Simulation summary

| formula | symmetry | method | shear modulus [GPa] | E-modulus [GPa] | lateral contraction ratio ν | crystallographic density D$_{x}$ [g cm⁻³] | B [GPa] | A^U |
|---|---|---|---|---|---|---|---|---|
| V$_{3}$O$_{2}$F$_{5}$ | Immm | r²SCAN+U | 18.8 | 50.7 | 0.35 | 2.95 | 52.5 | 5.8 |